| Formula | Space group | Case | Theory | Largest lasting moment of a d shell in the paramagnet [μB] | Largest instantaneous moment of a d shell [μB] |
|---|---|---|---|---|---|
| MnPdNiGa | I-4m2 | (100) face, film 5.7 angstroms in thickness | PBEsol+DMFT | 3.992 | 4.056 |
| CuAlF6 | R-3 | (11-20) face, film 9.7 angstroms in thickness | PBEsol+DMFT | 1.825 | 1.866 |